Simulation summary

We ran r²SCAN+rVV10 on SnSe₂ (tin selenide) (No. 166) and found that its vibrational contribution to the free energy at 50 K is 25 meV/atom, its vibrational contribution to the free energy at 100 K is 19 meV/atom, its vibrational contribution to the free energy at 200 K is -4 meV/atom, its vibrational contribution to the free energy at 298 K is -39 meV/atom, its vibrational contribution to the free energy at 600 K is -189 meV/atom and its vibrational contribution to the free energy at 1000 K is -447 meV/atom.